First-principles data

HSE03 run on barium manganese oxide Ba₂MnO₃ (space group C2/c), (001) face, 19.0 Å slab (remark: not the ground state) finished: net magnetic moment μ = 0.83 μB per atom
AM05 run on GeNiSi, film with its surfaces parallel to the (110) planes, approximately 8 Å thick, with V on the outermost Si sites finished: net magnetic moment μ = 0.27 μB per atom
PBEsol run on Be-Mn compound Be₃Mn (space group Pm3̄m) finished: net magnetic moment μ = 0.22 μB per atom
PW91 run on Co-Ag-Cu compound CoAg₂Cu (space group C2/m), (010) face, 4.0 Å slab (remark: doubtful) finished: net magnetic moment μ = 0.41 μB per atom
LDA run on SbTiO3 (space group R3m), (11-20) surface, 5.6 Å film finished: net magnetic moment μ = 0.00 μB per atom
PBE run on gadolinium lutetium scandium oxide Gd₂LuScO₆ (space group P2₁/c) finished: net magnetic moment μ = 1.40 μB per atom
PBE run on rubidium potassium chromium fluoride Rb₂KCrF₆ (space group Fm3̄m) finished: net magnetic moment μ = 0.30 μB per atom
PBEsol run on RuCoGeSi(100) (space group P2₁), 4.6 Å slab finished: net magnetic moment μ = 0.15 μB per atom
PBEsol run on Co-Pt compound CoPt, film with its surfaces parallel to the (110) planes, approximately 11 Å thick, with Al on the outermost Pt sites finished: net magnetic moment μ = 0.84 μB per atom
HSE06 run on ZnCuSi₂O₆ (space group Cm) finished: net magnetic moment μ = 0.10 μB per atom
WC run on magnesium iron fluoride MgFeF₄ (space group Cmmm), (100) face, 10.0 Å slab finished: net magnetic moment μ = 0.67 μB per atom
optB88-vdW+U run on ordered Hf₀.₅Ti₀.₅Ta₀.₅Nb₀.₅O₄ (space group Cmm2) finished: net magnetic moment μ = 0.17 μB per atom
rSCAN run on MnNiAs₂O₆ (space group R3m) finished: net magnetic moment μ = 0.50 μB per atom
optB88-vdW run on tetragonal FeTe, isolated sheet, layer count 2 finished: net magnetic moment μ = 1.06 μB per atom
PBE run on MnPtSb (space group F-43m), (110) surface, 6.6 Å film finished: net magnetic moment μ = 1.35 μB per atom
PBE run on LiCoO2 (space group P4/mmm) finished: net magnetic moment μ = 0.58 μB per atom
PBE run on titanium tantalum oxide TiTaO₄ (space group Cmmm) finished: net magnetic moment μ = 0.10 μB per atom
PBE run on manganese phosphide MnP (space group Pnma), (100) face, 7.7 Å slab finished: net magnetic moment μ = 0.98 μB per atom
PBE run on NiAs-type CrSb(112̄0), 6.0 Å slab finished: net magnetic moment μ = 1.52 μB per atom
LDA run on manganese sulfide MnS₂ (space group Pa3̄) finished: net magnetic moment μ = 0.34 μB per atom
PBE run on Co-Fe compound CoFe, film with its surfaces parallel to the (110) planes, with a thickness of about 8 Å finished: net magnetic moment μ = 2.23 μB per atom
rev-vdW-DF2 run on MnOF (space group Pnma) finished: net magnetic moment μ = 1.33 μB per atom
revPBE run on manganese cobalt phosphide MnCoP (space group P6̄2m) finished: net magnetic moment μ = 0.98 μB per atom; vs experimental value: MnCoP (Pnma): saturation moment per atom 1 μB (approximate)
PBEsol run on Ru-Fe-Ni compound RuFe₂Ni (space group P4/mmm) finished: net magnetic moment μ = 1.77 μB per atom
PBE run on manganese telluride MnTe₂ (space group Fd3̄m), (001) face, 5.5 Å slab finished: net magnetic moment μ = 1.01 μB per atom
PBE run on magnesium cadmium copper oxide Mg₂CdCu₃O₆ (space group Cm) finished: net magnetic moment μ = 0.21 μB per atom
LDA run on W2MoSi6, (001) film, about 10 Å thick ({100} on the underlying tetragonal axes), with Hf for the outermost W finished: net magnetic moment μ = 0.00 μB per atom
LDA run on Co-Ni compound CoNi₂ (space group P3̄m1), (0001) face, 12.0 Å slab finished: net magnetic moment μ = 1.02 μB per atom
PBE+U run on CdCuAl4O8 (space group F-43m) finished: net magnetic moment μ = 0.07 μB per atom
PBEsol run on VCr₂SeSTe₄, isolated sheet (remark: not the ground state) finished: net magnetic moment μ = 0.50 μB per atom
optB86b-vdW run on B2 FeAl(110), 10.2 Å slab finished: net magnetic moment μ = 0.62 μB per atom
rVV10 run on titanium vanadium telluride TiVTe₄ (space group P2/m), isolated sheet, layer count 2 finished: net magnetic moment μ = 0.23 μB per atom